Calculated properties

* A15 V3Sb: r2SCAN meta-GGA L* 83, color coordinate a* 1, CIE 1976 b* coordinate 0.00, metric chroma C*ab 1
* orthorhombic Hf2B3 (Cmcm): r2SCAN meta-GGA L* 73, color coordinate a* 0.00, CIE 1976 b* coordinate 0.00, metric chroma C*ab 0.00